DFT (LDA) predicts that rutile TiO2 with 1 Y for Ti and 1 V for Ti in 8 formula units (lowest arrangement found, stress-free, space group Cm, the ideal rutile cell's axes a ≤ b) (remark: the same calculation in r2SCAN+rVV10 missed its lab check; functionals give different forms of the rutile cell; the cell is polar, so this may be a frozen ferroelectric's response; undoped rutile TiO2 comes out much too soft) has a frequency of the soft mode polarized along a of 36 cm^-1, a frequency of the soft mode polarized along b of 36 cm^-1, a soft phonon frequency for polarization along c of 69 cm^-1, a ratio of the soft-mode dielectric strength to the ionic permittivity along a of 0.14, a ratio of the soft-mode dielectric strength to the ionic permittivity along b of 0.14 and a relative contribution of the soft mode to the lattice dielectric constant along c of 0.44.
DFT (LDA) gives rutile TiO2 with 1 Al for Ti and 1 interstitial H in 8 formula units (lowest arrangement found, (110) film clamped to the lattice of SnO2, space group P1, the ideal rutile cell's axes a ≤ b) (remark: the same calculation in r2SCAN+rVV10 missed its lab check; the cell is polar, so this may be a frozen ferroelectric's response; r2SCAN+rVV10 missed a lab check of how strain shifts anatase's soft mode; undoped rutile TiO2 comes out much too soft) a frequency of the soft mode polarized along a of 81 cm^-1, a frequency of the soft mode polarized along b of 62 cm^-1, a soft phonon frequency for polarization along c of 81 cm^-1, a ratio of the soft-mode dielectric strength to the ionic permittivity along a of 0.10, a ratio of the soft-mode dielectric strength to the ionic permittivity along b of 0.22 and a relative contribution of the soft mode to the lattice dielectric constant along c of 0.15.
DFT (LDA) gives the rutile modification of TiO₂ ((101) film clamped to the lattice of SnO2, space group Pc, the ideal rutile cell's axes) (remark: the same calculation in r2SCAN+rVV10 missed its lab check; the cell is polar, so this may be a frozen ferroelectric's response; r2SCAN+rVV10 missed a lab check of how strain shifts anatase's soft mode; undoped rutile TiO2 comes out much too soft) a frequency of the soft mode polarized along a of 128 cm^-1, a frequency of the soft mode polarized along b of 206 cm^-1, a soft phonon frequency for polarization along c of 128 cm^-1, a ratio of the soft-mode dielectric strength to the ionic permittivity along a of 0.77, a ratio of the soft-mode dielectric strength to the ionic permittivity along b of 0.90 and a relative contribution of the soft mode to the lattice dielectric constant along c of 0.78.
DFT (LDA) predicts that a rutile TiO₂ supercell (8 formula units) with 2 Ga substituting for Ti and 2 Cl for O (lowest-energy arrangement identified, zero stress, space group Cm (No. 8), axes of the ideal rutile cell with a ≤ b) (remark: the same calculation in r2SCAN+rVV10 missed its lab check; the cell is polar, so this may be a frozen ferroelectric's response; undoped rutile TiO2 comes out much too soft) has a frequency of the soft mode polarized along a of 83 cm^-1, a frequency of the soft mode polarized along b of 83 cm^-1, a soft phonon frequency for polarization along c of 240 cm^-1, a ratio of the soft-mode dielectric strength to the ionic permittivity along a of 0.16, a ratio of the soft-mode dielectric strength to the ionic permittivity along b of 0.16 and a relative contribution of the soft mode to the lattice dielectric constant along c of 0.19.
r2SCAN+rVV10 predicts that the rutile modification of TiO₂ ((100) film strained 50% of the way to the lattice of MoO2, space group Pnnm, the ideal rutile cell's axes) (remark: this method missed its lab check; r2SCAN+rVV10 missed a lab check of how strain shifts anatase's soft mode; undoped rutile TiO2 comes out much too soft) has a frequency of the soft mode polarized along a of 130 cm^-1, a frequency of the soft mode polarized along b of 108 cm^-1, a soft phonon frequency for polarization along c of 149 cm^-1, a ratio of the soft-mode dielectric strength to the ionic permittivity along a of 0.98, a ratio of the soft-mode dielectric strength to the ionic permittivity along b of 0.99 and a relative contribution of the soft mode to the lattice dielectric constant along c of 1.
DFT-PBEsol gives Sr₃Hf₂O₇ in the Ruddlesden-Popper structure ((001) film at 0% biaxial strain, space group Cmc21, the ideal Ruddlesden-Popper cell's axes a ≤ b) (remark: the same calculation in r2SCAN+rVV10 missed its lab check; r2SCAN+rVV10 missed a lab check of how strain shifts anatase's soft mode) a frequency of the soft mode polarized along a of 123 cm^-1, a frequency of the soft mode polarized along b of 123 cm^-1, a soft phonon frequency for polarization along c of 147 cm^-1, a ratio of the soft-mode dielectric strength to the ionic permittivity along a of 0.16, a ratio of the soft-mode dielectric strength to the ionic permittivity along b of 0.16 and a relative contribution of the soft mode to the lattice dielectric constant along c of 0.16.
DFT (LDA) predicts that Sr₂TiO₄ in the Ruddlesden-Popper structure ((001) film clamped to the lattice of SrRuO3, space group I4/mmm, the ideal Ruddlesden-Popper cell's axes a ≤ b) (remark: the same calculation in r2SCAN+rVV10 missed its lab check; r2SCAN+rVV10 missed a lab check of how strain shifts anatase's soft mode) has a frequency of the soft mode polarized along a of 114 cm^-1, a frequency of the soft mode polarized along b of 114 cm^-1, a soft phonon frequency for polarization along c of 224 cm^-1, a ratio of the soft-mode dielectric strength to the ionic permittivity along a of 0.84, a ratio of the soft-mode dielectric strength to the ionic permittivity along b of 0.84 and a relative contribution of the soft mode to the lattice dielectric constant along c of 0.31.
r2SCAN+rVV10 gives the 4-formula-unit SrTiO₃ perovskite supercell with 1 La substituted for Sr and 1 Al for Ti (lowest arrangement found, (111) film at -2% biaxial strain, space group P1, pseudocubic axes a ≤ b ≤ c) (remark: this method missed its lab check; for one orientation of the dopants; the cell is polar, so this may be a frozen ferroelectric's response; r2SCAN+rVV10 missed a lab check of how strain shifts anatase's soft mode; omits the quantum motion that keeps real SrTiO3 non-polar) a frequency of the soft mode polarized along a of 178 cm^-1, a frequency of the soft mode polarized along b of 121 cm^-1, a soft phonon frequency for polarization along c of 191 cm^-1, a ratio of the soft-mode dielectric strength to the ionic permittivity along a of 0.27, a ratio of the soft-mode dielectric strength to the ionic permittivity along b of 0.14 and a relative contribution of the soft mode to the lattice dielectric constant along c of 0.47.
DFT (LDA) predicts that a rutile-based superlattice of TiO₂ and GeO₂ layered parallel to the (110) plane (1 and 1 cation planes in turn, stress-free, space group Pmmm, the ideal rutile cell's axes a ≤ b) (remark: the same calculation in r2SCAN+rVV10 missed its lab check; functionals disagree on whether it's polar; undoped rutile TiO2 comes out much too soft) has a frequency of the soft mode polarized along a of 100 cm^-1, a frequency of the soft mode polarized along b of 100 cm^-1, a soft phonon frequency for polarization along c of 25 cm^-1, a ratio of the soft-mode dielectric strength to the ionic permittivity along a of 0.16, a ratio of the soft-mode dielectric strength to the ionic permittivity along b of 0.16 and a relative contribution of the soft mode to the lattice dielectric constant along c of 0.96.
r2SCAN+rVV10 predicts that Ti-substituted BaTiO₃ perovskite (1 Ti replacing Ba, 1 Ba vacancy, 8-f.u. cell) (most stable configuration found, stress-free, Pm symmetry, pseudocubic setting (a ≤ b ≤ c)) (remark: this method missed its lab check; the cell is polar, so this may be a frozen ferroelectric's response) has a frequency of the soft mode polarized along a of 22 cm^-1, a frequency of the soft mode polarized along b of 187 cm^-1, a soft phonon frequency for polarization along c of 166 cm^-1, a ratio of the soft-mode dielectric strength to the ionic permittivity along a of 0.73, a ratio of the soft-mode dielectric strength to the ionic permittivity along b of 0.35 and a relative contribution of the soft mode to the lattice dielectric constant along c of 0.23.
DFT-PBEsol predicts that rutile TiO₂ with 1 Ti replaced by Al and 1 interstitial hydrogen in a supercell of 8 formula units (lowest-energy configuration found, (110) film under 0% biaxial strain, space group P1, ideal rutile axes with a ≤ b) (remark: the same calculation in r2SCAN+rVV10 missed its lab check; the cell is polar, so this may be a frozen ferroelectric's response; r2SCAN+rVV10 missed a lab check of how strain shifts anatase's soft mode; undoped rutile TiO2 comes out much too soft) has a frequency of the soft mode polarized along a of 74 cm^-1, a frequency of the soft mode polarized along b of 98 cm^-1, a soft phonon frequency for polarization along c of 94 cm^-1, a ratio of the soft-mode dielectric strength to the ionic permittivity along a of 0.11, a ratio of the soft-mode dielectric strength to the ionic permittivity along b of 0.31 and a relative contribution of the soft mode to the lattice dielectric constant along c of 0.63.
r2SCAN+rVV10 predicts that the 8-formula-unit anatase TiO₂ supercell with 2 Hf substituted for Ti (one special quasirandom structure, stress-free, space group C2/m, axes of the ideal anatase cell ordered a ≤ b) (remark: this method missed its lab check; functionals give different space groups) has a frequency of the soft mode polarized along a of 106 cm^-1, a frequency of the soft mode polarized along b of 56 cm^-1, a soft phonon frequency for polarization along c of 311 cm^-1, a ratio of the soft-mode dielectric strength to the ionic permittivity along a of 0.56, a ratio of the soft-mode dielectric strength to the ionic permittivity along b of 0.12 and a relative contribution of the soft mode to the lattice dielectric constant along c of 0.56.
DFT (LDA) gives rutile TiO2 with 1 Ba for Ti and 1 O vacancy in 8 formula units (lowest arrangement found, stress-free, space group Cm, the ideal rutile cell's axes a ≤ b) (remark: the same calculation in r2SCAN+rVV10 missed its lab check; the rutile cell is partly reconstructed; undoped rutile TiO2 comes out much too soft) a frequency of the soft mode polarized along a of 238 cm^-1, a frequency of the soft mode polarized along b of 238 cm^-1, a soft phonon frequency for polarization along c of 213 cm^-1, a ratio of the soft-mode dielectric strength to the ionic permittivity along a of 0.15, a ratio of the soft-mode dielectric strength to the ionic permittivity along b of 0.15 and a relative contribution of the soft mode to the lattice dielectric constant along c of 0.17.
DFT (LDA) predicts that rutile TiO₂ with 2 Lu_Ti and 1 V_O per 12-f.u. cell (stress-free Pm cell, most stable ordering found, in the frame of the ideal rutile cell with a ≤ b) (remark: the same calculation in r2SCAN+rVV10 missed its lab check; the rutile cell can't hold a distortion that may lower it; the cell is polar, so this may be a frozen ferroelectric's response; undoped rutile TiO2 comes out much too soft) has a frequency of the soft mode polarized along a of 23 cm^-1, a frequency of the soft mode polarized along b of 23 cm^-1, a soft phonon frequency for polarization along c of 87 cm^-1, a ratio of the soft-mode dielectric strength to the ionic permittivity along a of 0.12, a ratio of the soft-mode dielectric strength to the ionic permittivity along b of 0.12 and a relative contribution of the soft mode to the lattice dielectric constant along c of 0.20.
r2SCAN+rVV10 gives Ca₃Ti₂O₇ in the Ruddlesden-Popper structure ((001) film at +2% biaxial strain, space group Cmc21, the ideal Ruddlesden-Popper cell's axes a ≤ b) (remark: this method missed its lab check; the cell is polar, so this may be a frozen ferroelectric's response; r2SCAN+rVV10 missed a lab check of how strain shifts anatase's soft mode) a frequency of the soft mode polarized along a of 127 cm^-1, a frequency of the soft mode polarized along b of 127 cm^-1, a soft phonon frequency for polarization along c of 211 cm^-1, a ratio of the soft-mode dielectric strength to the ionic permittivity along a of 0.13, a ratio of the soft-mode dielectric strength to the ionic permittivity along b of 0.13 and a relative contribution of the soft mode to the lattice dielectric constant along c of 0.16.
DFT-PBEsol predicts that perovskite CaZrO3 ((111) film at +2% biaxial strain, space group P21/c, pseudocubic axes a ≤ b ≤ c) (remark: the same calculation in r2SCAN+rVV10 missed its lab check; r2SCAN+rVV10 missed a lab check of how strain shifts anatase's soft mode) has a frequency of the soft mode polarized along a of 167 cm^-1, a frequency of the soft mode polarized along b of 167 cm^-1, a soft phonon frequency for polarization along c of 80 cm^-1, a ratio of the soft-mode dielectric strength to the ionic permittivity along a of 0.14, a ratio of the soft-mode dielectric strength to the ionic permittivity along b of 0.14 and a relative contribution of the soft mode to the lattice dielectric constant along c of 0.68.